r2SCAN gives YFe2Ga2B (space group P4/mmm) an interband part of Im ε(ω) at a photon energy of 3 eV of 12 and an interband part of Im ε(ω) at a photon energy of 5 eV of 10.
r2SCAN+rVV10 predicts that Li2(O2)Br2 (space group C2/m) has a mean Bader charge on lithium atoms of 0.91 e, a mean Bader charge on bromine atoms of -0.88 e and a mean Bader charge on oxygen atoms of -0.03 e.
r2SCAN+rVV10 gives InSnCl3 (space group R-3) a V_zz(Cl) of 8.98 ×10²¹ V/m², a η_Q(Cl) of 0.35, a Cl quadrupolar coupling magnitude of 17.7 MHz and a highest ν_NQR(Cl) of 9.05 MHz.
r2SCAN predicts that Rh4PtZn2Ga (space group P4/mmm) has a Re(ε) at 633 nm of -6.2 and an imaginary part of the dielectric function at 633 nm of 27.
r2SCAN+U predicts that Na6Mn2V4O15 (space group P2/c) has a mean Bader atomic volume of sodium of 8.6 Å3, a mean Bader atomic volume of manganese of 9.9 Å3, a mean Bader atomic volume of vanadium of 7.5 Å3 and a mean Bader atomic volume of oxygen of 16.4 Å3.
r2SCAN gives Mg2Cu3P (space group P63/mmc) an intraband plasma frequency of 3.06 eV, an RMS Fermi velocity of 5.26 ×10⁵ m/s, a resistivity–mean free path product (ρλ) of 29.3 ×10⁻¹⁶ Ω m², a minimum plasma frequency of 2.79 eV, a maximum plasma energy ħω_p of 3.18 eV and a ρλ product along the best axis of 27.2 ×10⁻¹⁶ Ω m².
r2SCAN+U predicts that Tl2UCl6 (space group P2_1/c) has a mean Bader atomic volume of thallium of 32.4 Å3, a mean Bader atomic volume of uranium of 18.8 Å3 and a mean Bader atomic volume of chlorine of 34.1 Å3.
r2SCAN+rVV10 gives C10H8CdCl2N2 (space group C2/c) a ΔH_f of -0.19 eV/atom.
r2SCAN predicts that MoCrGaC (space group P6_3mc) has a V_zz(C) of 0.16 ×10²¹ V/m² and a η_Q(C) of 0.00.
r2SCAN+rVV10 predicts that PNF2 (space group Cmc2_1) has a bulk modulus divided by modulus of rigidity of 2.18, a longitudinal sound velocity v_L of 3.33 km/s, a S-wave velocity V_S of 1.78 km/s, a v_m of 1.98 km/s, a characteristic Debye temperature Θ of 250 K and a glass limit of κ_lat of 0.69 W m⁻¹ K⁻¹.
r2SCAN+rVV10 predicts that C18H18N4O8S2Zn (space group P-1) has a distance between the nearest hydrogen and oxygen atoms of 0.98 angstrom, a distance between the nearest hydrogen and carbon atoms of 1.08 angstrom, a distance between the nearest carbon and oxygen atoms of 1.25 angstrom, a distance between the nearest nitrogen and carbon atoms of 1.31 angstrom, a minimum C–C interatomic distance of 1.38 angstrom and a distance between the nearest carbon and sulfur atoms of 1.69 angstrom.
r2SCAN predicts that SrCu6Al (space group Immm) has a density of states at the Fermi energy of 0.37 per eV per atom.